First-principles data

DFT (PBE) predicts that As substituting for Se in Sn2S3Se (space group Ima2) (1 in 4) (remark: doubtful) has a net μ_spin per cell of 0.333 Bohr magnetons and a largest on-site spin moment of 0.069 Bohr magnetons.